- As1 Cu2 (P4/nmm): hybrid DFT (HSE06) near-Fermi-level density of states (DOS, window half-width ≈ 0.2 eV) 0.264 states/eV per atom
- Al1 As1 N3 Sb3 (Pm): DFT (LDA) near-Fermi-level density of states (DOS, window half-width ≈ 0.2 eV) 0.254 states/eV per atom
- Au1 In1 Sb1 (P3m1): DFT-PBEsol near-Fermi-level density of states (DOS, window half-width ≈ 0.2 eV) 0.474 states/eV per atom, average Fermi velocity 10.64 10⁵ m/s, directionally averaged bare plasma frequency 8.145 eV, intraband plasma frequency ωp (E ∥ ab) 8.131 eV, unscreened plasma frequency along c 8.172 eV, mean ρ0 × λ over crystal directions 8.639 10⁻¹⁶ Ω m²
- Sr2CuZn (R3m): DFT (LDA) near-Fermi-level density of states (DOS, window half-width ≈ 0.2 eV) 0.638 states/eV per atom, average Fermi velocity 4.986 10⁵ m/s
- Ir1 Ti1 Zn2 (F-43m): SCAN+rVV10 near-Fermi-level density of states (DOS, window half-width ≈ 0.2 eV) 0.692 states/eV per atom, average Fermi velocity 3.546 10⁵ m/s
- Al1 Co1 Ir1 Zr1 (F-43m), under biaxial strain of +2.4% in the (001) plane, other dimensions fixed: vdW-DF-cx near-Fermi-level density of states (DOS, window half-width ≈ 0.2 eV) 0.372 states/eV per atom, average Fermi velocity 3.673 10⁵ m/s, spin polarisation near the Fermi level 68.34 %, maximum local spin moment 0.990 Bohr magnetons, ΔE vs. the undeformed cell 21.44 meV atom⁻¹, average in-plane stress (σxx + σyy)/2 (tensile > 0) 9.234 GPa
- Hf1 Nb1 (Fd-3m): MS0 near-Fermi-level density of states (DOS, window half-width ≈ 0.2 eV) 1.549 states/eV per atom, average Fermi velocity 4.457 10⁵ m/s
- TaB (Cmcm), +4.5% shear strain between [100] and [010]: r2SCAN-L near-Fermi-level density of states (DOS, window half-width ≈ 0.2 eV) 0.209 states/eV per atom, average Fermi velocity 6.460 10⁵ m/s, ΔE vs. the undeformed cell 17.20 meV atom⁻¹, σ_shear 10.89 GPa
- SrLi2Al3 (P6/mmm): HISS near-Fermi-level density of states (DOS, window half-width ≈ 0.2 eV) 0.319 states/eV per atom
- In1 Ti3 (P4/mmm): DFT-PBEsol near-Fermi-level density of states (DOS, window half-width ≈ 0.2 eV) 0.990 states/eV per atom, average Fermi velocity 2.641 10⁵ m/s, directionally averaged bare plasma frequency 3.847 eV, intraband plasma frequency ωp (E ∥ ab) 4.029 eV, unscreened plasma frequency along c 3.454 eV, mean ρ0 × λ over crystal directions 12.05 10⁻¹⁶ Ω m²
- Al4 Ta1 (I4/m): LDA (VWN) near-Fermi-level density of states (DOS, window half-width ≈ 0.2 eV) 0.566 states/eV per atom
- Hf1 Mg1 Pd2 (Fm-3m): rVV10 near-Fermi-level density of states (DOS, window half-width ≈ 0.2 eV) 0.617 states/eV per atom, average Fermi velocity 5.791 10⁵ m/s